## 5-layer stack of WSe2 in AbA BcB AbA BaB CbC stacking, sites labeled bottom to top, uppercase for anions and lowercase for cations
optB86b-vdW results
remark: not checked against measurements
lattice constant (fixed at the lone layer's): 3.297 Å
interlayer binding energy (per interface): 24.98 meV/Å²
electrostatic potential step (vacuum above minus below): 50.8 mV
out-of-plane 2D polarization (positive upward): 0.450 pC/m

## a bilayer of α-In2Se3 (fourfold side down) on α-In2Se3 (fourfold side up) sliding from AcBbA BaAcB to AcBbA CbBaC stacking, sites lettered from the bottom, anions in capitals
optB86b-vdW results
remark: not checked against measurements
lattice constant (fixed at the lone layer's): 4.047 Å

## 5-layer stack of MoS2 in AbA BcB CaC AcA CaC stacking, sites labeled bottom to top, uppercase for anions and lowercase for cations
optB86b-vdW results
remark: not checked against measurements
lattice constant (fixed at the lone layer's): 3.161 Å
interlayer binding energy (per interface): 25.29 meV/Å²
electrostatic potential step (vacuum above minus below): -118.4 mV
out-of-plane 2D polarization (positive upward): -1.048 pC/m

## 4-layer stack of H-MoTe2 in AbA BcB AbA BcB stacking, sites labeled bottom to top, uppercase for anions and lowercase for cations
rev-vdW-DF2 results
remark: not checked against measurements
lattice constant (fixed at the lone layer's): 3.523 Å
interlayer binding energy (per interface): 22.77 meV/Å²
electrostatic potential step (vacuum above minus below): -58.2 mV
out-of-plane 2D polarization (positive upward): -0.515 pC/m

## parallel BN bilayer along the Ab Bc → Ab Ca sliding path, ε_biaxial = +4%, registry given bottom first, anions in caps
r2SCAN+rVV10 results
remark: not checked against measurements
lattice constant (fixed at the lone layer's with this strain): 2.598 Å
change in the electrostatic potential step (vacuum above minus below): -283.2 mV
switchable 2D polarization (half the magnitude of the change in the vertical dipole per area): 1.254 pC/m
interlayer binding energy: 18.79 meV/Å²
sliding barrier: 5.38 meV per unit cell
sliding barrier per area: 0.920 meV/Å²

## a 5-layer stack of WS2 in AbA CaC AcA BaB AbA stacking, sites lettered from the bottom, anions in capitals
DFT (LDA) results
remark: not checked against measurements
lattice constant (fixed at the lone layer's): 3.131 Å
electrostatic potential step (vacuum above minus below): 158.6 mV
out-of-plane 2D polarization (positive upward): 1.404 pC/m